formula & space group & case & functional & remark & surface energy σ [J m⁻²] & experiment \\
\hline
scheelite-type thorium orthogermanate (001) surface & - & 8.6-Å-thick slab & DFT-LDA & doubtful: it includes the strain energy of another functional's geometry & 1.22 & - \\
ordered Ge$_{0.5}$Si$_{0.5}$O$_{2}$ (110) surface & I4$_{1}$md & 8.6-Å-thick slab & DFT (PBEsol) & - & 1.14 & - \\
Cr$_{2}$SbTe (11$\bar{2}$0) surface & P$\bar{6}$m2 & 6.0-Å-thick slab & DFT (PBEsol) & - & 1.03 & - \\
In$_{2}$SiS (11$\bar{2}$0) surface & R3m & 6.4-Å-thick slab & DFT-LDA & - & 0.57 & - \\
ordered Sc$_{0.8}$In$_{0.2}$N (110) surface & I4/mmm & 4.5-Å-thick slab & DFT (PBEsol) & - & 1.19 & - \\
rutile VO2 & P42/mnm & (100) surface, 11.5 Å film & PET-OMat-S (machine-learned potential) & - & 1.03 & - \\
MoNb (010) surface & Cmmm & 11.5-Å-thick slab & PET-MAD-S 1.6 (machine-learned potential) & - & 2.44 & - \\
CoIrSi$_{2}$ (100) surface & P2$_{1}$ & 13.7-Å-thick slab & PW91 & doubtful: it includes the strain energy of another functional's geometry & 2.27 & - \\
epsilon-InAu$_{3}$ (001) surface & - & 10.3-Å-thick slab & DFT (PBEsol) & - & 0.74 & - \\
Sn$_{2}$CuPd (010) surface & Pnnm & 7.0-Å-thick slab & PET-OMat-S (machine-learned potential) & - & 0.70 & - \\
hcp cobalt metal (10$\bar{1}$0) surface & - & 6.4-Å-thick slab & EAM (force field) & - & 2.44 & Co (β (HCP), P63/mmc): mean surface energy 2.1 J/m² \\
NbTiC$_{2}$ (10$\bar{1}$0) surface & R$\bar{3}$m & 4.5-Å-thick slab & DFT (PBE) & - & 3.86 & - \\